Computed values

| Compound | Space group | Case | Theory | Remark | Surface energy per unit area [J/m^2] |
|---|---|---|---|---|---|
| Sc-Hf-Ag compound ScHfAg₄ | P4/mmm | (101) slab, film 13.0 angstroms in thickness | HSE06 hybrid DFT | doubtful: it includes the strain energy of another functional's geometry | 1.7 |
| Ti-Co-Cu compound Ti₂CoCu | P4mm | (110) slab, film 8.6 angstroms in thickness | EAM (force field) | - | 1.6 |
| SnTiO3 | P21/m | (010) surface, 7.5 Å film | r²SCAN+rVV10 | - | 0.7 |
| triiron aluminide | I4/mmm | (100) slab, film 4.0 angstroms in thickness | EAM (force field) | - | 1.5 |
| CaHfV2O8 | I-4m2 | (100) surface, 7.0 Å film | PET-OMAD-S (machine-learned potential) | - | 0.4 |
| L12 TiIr₃ | Pm3̄m | (111) slab, film 8.9 angstroms in thickness | r²SCAN+rVV10 | - | 3.1 |
| Zr-Cu compound ZrCu₃ | P6₃/mmc | (0001) slab, film 6.3 angstroms in thickness | r²SCAN+SOC | - | 1.9 |
| Ti₂V₂C₃ (titanium vanadium carbide) | C2/m | (001) slab, film 4.9 angstroms in thickness | r2SCAN meta-GGA | doubtful: it includes the strain energy of another functional's geometry | 2.6 |
| Ti₃Nb₃GeSi₂ | P6̄2m | (101̄0) slab, film 11.8 angstroms in thickness | MACE-MPA-0 (machine-learned potential) | - | 2.4 |
| LaAu₃Ge (lanthanum gold germanide) | Cm | (010) slab, film 6.5 angstroms in thickness | r2SCAN meta-GGA | doubtful: it includes the strain energy of another functional's geometry | 1.0 |
| Rh-Pd-Zn-Ga compound RhPdZnGa | F4̄3m | (110) slab, film 4.2 angstroms in thickness | HSE06 hybrid DFT | doubtful: it includes the strain energy of another functional's geometry | 1.4 |
| BaVNiP2 | I-4m2 | (100) surface, 5.8 Å film | HSE06 hybrid DFT | doubtful: it includes the strain energy of another functional's geometry | 1.3 |
| CsFeGaF₆ (cesium iron gallium fluoride) | P312 | (112̄0) slab, film 5.4 angstroms in thickness | HISS | doubtful: it includes the strain energy of another functional's geometry | 0.3 |
| Mn2CoZn | P4mm | (110) surface, 4.0 Å film | HSE06 hybrid DFT | doubtful: it includes the strain energy of another functional's geometry | 0.5 |
| RaCd2As2 | P-3m1 | (11-20) surface, 6.8 Å film | r2SCAN meta-GGA | - | 0.6 |
| Sc-Zr-Zn compound Sc₂Zr₃Zn₂ | R3m | (112̄0) slab, film 9.5 angstroms in thickness | r2SCAN meta-GGA | - | 1.5 |
| CdZn₂SeTe₂ | I4̄m2 | (100) slab, film 10.7 angstroms in thickness | DFT-LDA | doubtful: it includes the strain energy of another functional's geometry | 0.4 |
| Ti-Ru-Al compound TiRu₅Al₄ | P4/mmm | (110) slab, film 6.4 angstroms in thickness | DFT (PBEsol) | - | 2.6 |
| Y₃Cu₄Si₂ (yttrium copper silicide) | C2/m | (001) slab, film 7.7 angstroms in thickness | HISS | doubtful: it includes the strain energy of another functional's geometry | 1.2 |
| Zn₃SSe₂ | I4̄m2 | (100) slab, film 7.8 angstroms in thickness | DFT (PBEsol) | - | 0.4 |
| Fe-Pt-Pd-Ni compound Fe₂PtPdNi₂ | P4/mmm | (110) slab, film 11.1 angstroms in thickness | r²SCAN+rVV10 | doubtful: it includes the strain energy of another functional's geometry | 2.4 |
| Ta-W-Mo compound Ta₂W₂Mo | R3̄m | (101̄1) slab, film 11.3 angstroms in thickness | r2SCAN meta-GGA | - | 3.7 |
| ScCoP (scandium cobalt phosphide) | Pnma | (010) slab, film 9.3 angstroms in thickness | DFT (PBEsol) | - | 2.3 |
| IrRhGe4 | I41/amd | (010) surface, 8.3 Å film | PET-MAD-S 1.6 (machine-learned potential) | - | 1.1 |
| Ba-Ca-Pd compound BaCa₃Pd | P6₃/mmc | (101̄0) slab, film 14.1 angstroms in thickness | r²SCAN+SOC | doubtful: it includes the strain energy of another functional's geometry | 0.4 |
| Sc3Se2S | Immm | (001) surface, 5.7 Å film | HSE06 hybrid DFT | doubtful: it includes the strain energy of another functional's geometry | 0.7 |
| Pb₃S₂Se | Immm | (100) slab, film 8.4 angstroms in thickness | optPBE-vdW | doubtful: it includes the strain energy of another functional's geometry | 0.4 |
| SrIn₂I₄ (strontium indium iodide) | C2/m | (100) slab, film 18.2 angstroms in thickness | mBEEF | doubtful: it includes the strain energy of another functional's geometry | 0.0 |
| NiAu2In | I4/mmm | (100) surface, 8.1 Å film | HSE06 hybrid DFT | doubtful: it includes the strain energy of another functional's geometry | 1.1 |
| Mg4Pd5Au | P4/mmm | (110) surface, 9.1 Å film | PET-MAD-S 1.6 (machine-learned potential) | - | 1.2 |
| NbNi3 | R-3m | (0001) surface, 12.8 Å film | r2SCAN meta-GGA | - | 2.3 |
| NaAlSe₂ (sodium aluminum selenide) | I4/mcm | (100) slab, film 15.1 angstroms in thickness | r²SCAN+D3(BJ)-ATM | - | 0.3 |